DFT (r2SCAN) gives a dangling bond on an N atom bonded to three Ga, near Si<sub>3</sub>N<sub>4</sub>/polar-GaN interfaces (1.0 Å into the GaN from interface 2, the N face, (000-1), of GaN against Si3N4, total charge +1, reaction: N-H + H on an anion → bare N + H2) (remark: one path at one site in one model; the bonds that change differ from those named; the end was held apart, and is no minimum; a lower spin state wasn't relaxed; not checked against measurements) an energy of the reaction end point, taking the isolated charge-neutral dangling bond plus H<sub>2</sub>(g) plus a hole at the GaN VBM as zero of -0.35 eV.